| Compound | Space group | Case | Method | Remark | Result |
|---|---|---|---|---|---|
| TaVSe5 | I4mm | - | DFT (PBE) | doubtful | maximum spin magnetic moment on a single atom 0.455 μ_B |
| PbTiO₃ | No. 38 | -3% isotropic strain within the (100) plane | DFT (PBE) | - | largest Pb–ligand distance in the first coordination shell 2.639 Å; strain component in the direction normal to (100) 2.333 % |
| Sr₂SnTiO₆ | No. 25 | - | rSCAN | - | calculated E_gap 2.57 eV |
| Mn3HgS3Se | Pm | - | PET-OMat-S+D3(BJ) (machine-learned potential) | - | ΔHf -0.48 eV/atom |
| KNbSe3 | R3m | - | SevenNet-0 (machine-learned potential) | doubtful: the cell is unstable against strain in DFT | C11 56.38 GPa; C12 41.59 GPa; C13 30.07 GPa; C33 55.80 GPa; C44 -8.63 GPa |
| SnMgO₂ | - | free-standing 2D crystal, +1.5% uniaxial strain along the shortest lattice vector | PBE+D3 | doubtful | valence band maximum below the vacuum level 3.54 eV |
| Mo₂S₃Se | - | free-standing 2D crystal, +0.75% uniaxial strain along the shortest lattice vector | r2SCAN meta-GGA | - | hole effective mass (harmonic mean over directions) 2.624 m0; energy difference ΔE with respect to the unstrained lattice 0.581 meV per atom; σ2D (uniaxial, tensile positive) 0.923 N/m |
| Pb₂ScTaO₆ | No. 38 | - | SevenNet-l3i5+D3(BJ) (machine-learned potential) | - | frequency of the lowest Γ-point optical mode (negative values denote imaginary frequencies) 42.02 cm^-1 |